r2SCAN meta-GGA gives Ca2N2S (C2/c, #15) (under uniaxial strain of +1.6% in the [010] direction, other dimensions fixed) (remark: without LO-TO splitting) a highest zone-center phonon of 1579 cm⁻¹.